compound; space group; system; method; remark; result; experiment
monoclinic MoSnSSe3; Cm, monoclinic; -; optB88-vdW; -; density of states within about 0.2 eV of the Fermi level 0.377 states/eV per atom; -
SrPt3B; P4mm; on the lattice of CaPt3B; r2SCAN meta-GGA; -; bulk modulus 202 GPa; -
orthorhombic LaCe2Fe3Ge9; Fmm2, orthorhombic; (001)-plane biaxial strain: +1%; r2SCAN meta-GGA; -; "density of states within about 0.4 eV of the Fermi level 1.186 states/eV per atom; energy relative to the unstrained cell 2.323 meV/atom; mean in-plane stress, positive in tension 1.931 GPa"; -
orthorhombic Ir4SiGe; Pmn21, orthorhombic; -; DFT-LDA; -; density of states within about 0.4 eV of the Fermi level 0.539 states/eV per atom; -
tetragonal CuAuSn; I4/mmm, tetragonal; (001)-plane biaxial strain: +3%; HSE12s; doubtful; energy relative to the unstrained cell 14.18 meV/atom; -
YTiF6; Fm-3m; -; r2SCAN meta-GGA; -; volume 17.8 Å³/atom; -
hexagonal LaGa2; P6/mmm, hexagonal; (11-20)-plane biaxial strain: -2.4%; PET-MAD-S 1.6 (machine-learned potential); -; lowest optical phonon at the zone centre (negative if imaginary) -50.82 cm⁻¹; -
orthorhombic CaB2Se4; Cccm, orthorhombic; -; MACE-MPA-0 (machine-learned potential); -; formation energy -0.61 eV/atom; -
rhombohedral Fe3N8; R-3m, rhombohedral; magnetic ordering: UUD; PBEsol+SOC; -; net magnetic moment 0.10 μB/atom; -
Pt5NiAg4; P4/mmm; -; DFT (PBEsol); -; formation energy 0.03 eV/atom; -
tetragonal Mn3FePt2; P4/mmm, tetragonal; -; DFT (PBEsol); doubtful; "magnetocrystalline anisotropy (positive for an easy axis) 0.382 meV/atom; magnetocrystalline anisotropy per volume (positive for an easy axis) 4.713 MJ/m³"; -
tetragonal Ag2LiSbSe4; I-42m, tetragonal; -; HSE06 hybrid DFT; -; "calculated smallest direct gap 1.127 eV; hole mass (harmonic mean over directions) 0.371 m_e"; -
monoclinic tantalum disilicide; C2/m, monoclinic; at the lattice parameters of TaAs2; r2SCAN meta-GGA; -; "mean distance to the nearest neighbour 2.535 Å; mean distance from the Si site to its first shell of neighbours 2.619 Å"; -
monoclinic Ti7MnB8; Cm, monoclinic; -; DFT (PBEsol); -; formation energy -0.86 eV/atom; -
SeS2; R-3m; -; SCAN; -; calculated smallest direct gap 1.206 eV; -
D022 VPt3; I4/mmm; -; HSE06 hybrid DFT; -; "density of states within about 0.2 eV of the Fermi level 0.557 states/eV per atom; spin polarisation near the Fermi level 56.29 %; largest spin moment on one atom 1.812 μB"; VPt3 (phase not stated): ordered moment 1 μB (for V, 1.7 K, atomically ordered)